gaseous As(NEtMe)2(OH), name: bis(ethylmethylamino)(hydroxy)arsine / ωB97M-V//ωB97X-D3(BJ) (remark: the ion is at best metastable) / proportion of As 4p character in the extra electron's orbital in the optimised anion structure: 64 % / proportion of N 2p character in the extra electron's orbital in the optimised anion structure: 18 % / proportion of O 2p character in the extra electron's orbital in the optimised anion structure: 10 % / r_rms (added-electron orbital, anion at its optimized geometry): 2.1 Å